First-principles data

| Formula | Symmetry | System | Method | Remark | Result | experimental value |
|---|---|---|---|---|---|---|
| K6OSeS | P3m1 | 1/1 SL | mBJ | - | onset of the high-absorption region (α ≥ 10/μm) 5.276 eV; reflectance R at λ = 589 nm 7.126 %; refractive index at 589 nm 1.728; extinction coefficient k at 589 nm 0.000; refractive index at 193 nm 2.539; extinction coefficient k at 193 nm 0.970 | - |
| Ag2SiSSe2 | Cmc2_1 | - | r²SCAN | - | onset of the high-absorption region (α ≥ 10/μm) 2.337 eV; reflectance R at λ = 589 nm 27.10 %; refractive index at 589 nm 3.152; extinction coefficient k at 589 nm 0.237; refractive index at 193 nm 2.046; extinction coefficient k at 193 nm 1.567 | - |
| GaAlSc2N4 | Pm | 3/3 SL | r²SCANh | - | onset of the high-absorption region (α ≥ 10/μm) 4.786 eV; reflectance R at λ = 589 nm 17.95 %; refractive index at 589 nm 2.470; extinction coefficient k at 589 nm 0.000; refractive index at 193 nm 3.173; extinction coefficient k at 193 nm 1.815 | - |
| Hg3S2Se | Cc | - | TASK | doubtful: so small a gap may close between the k-points | onset of the high-absorption region (α ≥ 10/μm) 1.927 eV; reflectance R at λ = 589 nm 24.88 %; refractive index at 589 nm 2.865; extinction coefficient k at 589 nm 0.565; refractive index at 193 nm 1.741; extinction coefficient k at 193 nm 0.508 | - |
| LiSeAsS | Pm | - | LDA | - | onset of the high-absorption region (α ≥ 10/μm) 0.602 eV; refractive index at 589 nm 2.352; refractive index at 193 nm 2.063; extinction coefficient k at 193 nm 1.868 | - |
| Cu2AlGaS4 | P2221 | 2 + 2 superlattice | r²SCANh | - | onset of the high-absorption region (α ≥ 10/μm) 3.279 eV; reflectance R at λ = 589 nm 20.47 %; refractive index at 589 nm 2.652; extinction coefficient k at 589 nm 0.000; refractive index at 193 nm 2.690; extinction coefficient k at 193 nm 1.010 | - |
| ZnMgC | P4/nmm | 1/1 SL | LDA | - | onset of the high-absorption region (α ≥ 10/μm) 2.525 eV; reflectance R at λ = 589 nm 31.71 %; refractive index at 589 nm 3.555; extinction coefficient k at 589 nm 0.269; refractive index at 193 nm 2.232; extinction coefficient k at 193 nm 2.717 | - |
| rhombohedral NbKO3 | R3m | - | RS-DDH | - | onset of the high-absorption region (α ≥ 10/μm) 5.129 eV; reflectance R at λ = 589 nm 13.28 %; refractive index at 589 nm 2.147; extinction coefficient k at 589 nm 0.000; refractive index at 193 nm 2.569; extinction coefficient k at 193 nm 1.379 | NbKO3 (Amm2): refractive index 2.33 (at 633 nm) |